DFT results

SbSc2Te in P6_3/mmc by r²SCAN+rVV10 => mean interband ε2 from 800 to 2500 nm 13
AuBaIn2Si in I4mm by DFT (r2SCAN) => mean interband ε2 from 800 to 2500 nm 17
AlInLa in P-6m2 by DFT (r2SCAN) => mean interband ε2 from 800 to 2500 nm 16
Rh4CuGa5 in P4/mmm by DFT (r2SCAN) => mean interband ε2 from 800 to 2500 nm 37
Sc4NiGe3 in Pmm2 by DFT (r2SCAN) => mean interband ε2 from 800 to 2500 nm 34
AlFe2GaIr2Zr2 in P-4m2 by DFT (r2SCAN) => mean interband ε2 from 800 to 2500 nm 31
TbAl3 in R-3m by DFT (r2SCAN) => mean interband ε2 from 800 to 2500 nm 34
Ru3Ir5 in Cmmm by DFT (r2SCAN) => mean interband ε2 from 800 to 2500 nm 49
Rh3Y4 in R-3m by DFT (r2SCAN) => mean interband ε2 from 800 to 2500 nm 35
Si2W2Y in I4/mmm by DFT (r2SCAN) => mean interband ε2 from 800 to 2500 nm 29
Tb3Rh3Ga8 in Immm by DFT (r2SCAN) => mean interband ε2 from 800 to 2500 nm 34
C2GaSZr4 in P-6m2 by DFT (r2SCAN) => mean interband ε2 from 800 to 2500 nm 31